DFT results

1. titanium disilicide (TiSi$_2$) (space group Cmcm, orthorhombic), tungsten-on-silicon substitution (WSi), Wyckoff 4c site of Si, shortest interatomic distance 2.51 Å (to Si): r2SCAN (remark: not checked against measurements) relative formation energy of W (most stable site = 0) under extreme Ti-rich conditions, at which a native defect forms at no energy cost 0.51 eV, relative formation energy of W (most stable site = 0) under extreme Si-rich conditions, at which a native defect forms at no energy cost 3.92 eV, formation energy relative to the most stable W site, at the midpoint of the chemical potential range 2.10 eV
2. niobium trialuminide (Al$_3$Nb) (space group I4/mmm, tetragonal), tungsten-on-aluminum substitution (WAl), Al 4d site, D0_22 structure: RPBE (remark: not checked against measurements) relative formation energy of W (most stable site = 0) under extreme Al-rich conditions, at which a native defect forms at no energy cost 3.85 eV, relative formation energy of W (most stable site = 0) under extreme Nb-rich conditions, at which a native defect forms at no energy cost 0.13 eV, formation energy relative to the most stable W site, at the midpoint of the chemical potential range 1.94 eV
3. AlCu (space group C2/m, monoclinic), tungsten-on-aluminum substitution (WAl), Al(2d) site, cell angle β = 125°: RPBE (remark: not checked against measurements) relative formation energy of W (most stable site = 0) under extreme Cu-rich conditions, at which a native defect forms at no energy cost 1.15 eV, relative formation energy of W (most stable site = 0) under extreme Al-rich conditions, at which a native defect forms at no energy cost 1.94 eV, formation energy relative to the most stable W site, at the midpoint of the chemical potential range 1.55 eV
4. titanium monosilicide (TiSi) (space group Pnma, orthorhombic), tungsten-on-silicon substitution (WSi): r2SCAN (remark: not checked against measurements) relative formation energy of W (most stable site = 0) under extreme Ti-rich conditions, at which a native defect forms at no energy cost 0.00 eV, relative formation energy of W (most stable site = 0) under extreme Si-rich conditions, at which a native defect forms at no energy cost 6.08 eV, formation energy relative to the most stable W site, at the midpoint of the chemical potential range 2.57 eV
5. Al$_3$Ru$_2$ (space group I4/mmm, tetragonal), tungsten-on-aluminum substitution (WAl), crystallographic Al site with multiplicity 4 and Wyckoff letter e: PBEsol (remark: not checked against measurements) relative formation energy of W (most stable site = 0) under extreme Ru-rich conditions, at which a native defect forms at no energy cost 0.57 eV, relative formation energy of W (most stable site = 0) under extreme Al-rich conditions, at which a native defect forms at no energy cost 0.57 eV, formation energy relative to the most stable W site, at the midpoint of the chemical potential range 0.57 eV
6. IrAl (space group Pm-3m), W on Ir's site: PBEsol (remark: not checked against measurements; may not be converged with the cell's size) relative formation energy of W (most stable site = 0) under extreme Ir-rich conditions, at which a native defect forms at no energy cost 0.00 eV, relative formation energy of W (most stable site = 0) under extreme Al-rich conditions, at which a native defect forms at no energy cost 0.00 eV, formation energy relative to the most stable W site, at the midpoint of the chemical potential range 0.00 eV
7. Al$_3$Ni$_2$ (space group P$\bar{3}$m1, trigonal), tungsten-on-nickel substitution (WNi): r2SCAN (remark: not checked against measurements) relative formation energy of W (most stable site = 0) under extreme Ni-rich conditions, at which a native defect forms at no energy cost 1.98 eV, relative formation energy of W (most stable site = 0) under extreme Al-rich conditions, at which a native defect forms at no energy cost 1.00 eV, formation energy relative to the most stable W site, at the midpoint of the chemical potential range 1.49 eV